Calculated properties

## SnPt2S4Se2 (space group P3m1), (0001) biaxial strain, ε = +1.5%
PET-MAD-S 1.6+D3(BJ) (machine-learned potential) results
atomic volume: 21.0 Å³/atom

## NbNi2Rh3Al2 (space group P3m1)
r2SCAN results
mass density: 8.527 g/cm^3
average nearest-neighbor distance: 2.460 Å
lattice parameter along the a axis: 4.054 Å
c lattice constant: 7.840 Å
average distance from the Rh site to its first coordination shell: 2.657 Å

## CsGeTaS5 (space group P-1), +3.6% biaxial strain in (001), no Poisson relaxation
r2SCAN results
remark: doubtful
me*: 0.60 m₀

## Ti5Ga2N3 (space group R-3m), at a pressure of 4 GPa
mBEEF results
DOS within ~0.2 eV of EF: 0.492 states/eV per atom

## Pt3SnSb2 (space group Cmcm)
SOGGA11 results
DOS within ~0.4 eV of EF: 0.428 states/eV per atom

## Sr2SH2 (space group P-3m1), [1-100], [0001] shear strain component = +6.75%
vdW-DF-cx results
strain energy: 9.693 meV per atom
shear stress: 2.211 GPa

## C10H10Cl4N2Pt (space group C2/m), at a pressure of 3 GPa
r2SCAN+D3(BJ) results
remark: doubtful
directionally averaged hole effective mass (harmonic mean): 4.099 m₀

## NaCuSe (space group P63/mmc)
r2SCANh results
computed minimum vertical band gap: 1.197 eV

## InSc2CSn (space group P4/mmm)
r2SCAN-L results
atomic volume: 19.1 Å³/atom

## Zn3Cu2O5 (space group Immm)
PBEsol results
DOS within ~0.2 eV of EF: 0.235 states/eV per atom

## Co2Ag2Sn3 (space group Amm2)
HSE06 results
computed E_gap: 0.00 eV

## V2ReS6 (space group Cm), +1.5% uniaxial deformation along [010]
LDA results
DOS within ~0.2 eV of EF: 0.427 states/eV per atom